the reaction SiH2Br2* → SiH2Br* + Br* on Si-terminated HfSi(210) (axes b < c < a) | RPBE//rev-vdW-DF2 (remark: not checked against measurements) | energy change of the surface reaction, each species adsorbed on its own -0.60 eV
Ge(110) with a full layer of F, one on each top Ge atom, etch step (*Ge)(*GeF)GeF2 + F(g) → (*Ge)GeF3 + *GeF• (F• breaking the Ge-Ge chain bond; once the site has reacted with 1 F2), surface area of 1.36 nm² per cell | rev-vdW-DF2//r2SCAN+rVV10 (remark: not checked against measurements) | reaction energy ΔEr from the isolated reactants to the product -3.40 eV | reaction energy relative to the separated reactants, at the most favorable site found -3.56 eV
In2O3(111) (bixbyite, Ia-3, fluorinated surface, 3.4 F/nm²), ligand transfer F* + Al(CH3)3 → CH3* + AlF(CH3)2, which hands CH3 to a top In atom (originally bonded to 3 O and 3 F; already with 2 CH3 in place of as many F; already 2.7 Å from its original site), surface area of 1.78 nm² per cell | ωB97M-V//r2SCAN+rVV10 (remark: not checked against measurements; other bonds change too) | E_rxn, isolated reactants to isolated products -0.68 eV | final-state energy before desorption, relative to the separated reactants -3.47 eV | E_des of the gaseous product 2.79 eV
fluorine-doped silicate glass (SiOF) with 7 at% F (Si36F8O68 supercell), reaction Si-O + H2S → Si-SH + H-O of one molecule with one Si-O bond, min. found across such bonds | PBE0-D3(BJ) on r2SCAN+rVV10 geometries (remark: the same calculation in r2SCAN+rVV10 missed its lab check on reaction energies; the glass is a bond-switching model) | reaction energy ΔE referenced to the isolated molecule and the bare glass, negative if favorable 0.06 eV